When W at the Ir(111)/TiN(111) coincidence interface with N-terminated TiN (one solute atom per 1.02 nm², matched at 16:13 surface cells, rotated by 13.9°, TiN strained by 0.8% and 0.8%) is calculated with RPBE (remark: not checked against measurements; an idealized interface, with no sites tried inside the TiN), the E$_{seg}$,min (from a bulk Ir substitutional site, negative if bound) is -0.35 eV. When an In atom (bonded to 6 O; 3.35 Å from the defect) at interstitial H (charge -1; as a hydroxyl; nearest metals Ga at 2.2 Å, Ga at 2.7 Å, Ga at 2.7 Å, Ga at 2.8 Å and In at 3.0 Å) in amorphous multicomponent oxide with In, Ga and Zn cations in a mole ratio of 1:4:1 is calculated with r²SCAN (remark: not checked against measurements; a learned potential made the glass; metals trap two of the electrons, and in HSE06 such forms are almost never as stable as charge +1; includes a lasting rearrangement of the glass; without the cell's charged background, about 0.2 eV higher per unit of positive charge; with the core hole its sign may differ), the initial-state In 1s core-level shift (CLS) from the mean In binding energy in the defect-free film is -0.13 eV and the In 1s binding energy shift without final-state effects, relative to the same atom in the absence of the defect is 0.19 eV.